Computed values

[r2SCANh] half-Heusler BeLiAs: εs = 11.3
[r2SCAN meta-GGA] La2ZrO5 [Pnma]: εs = 27.3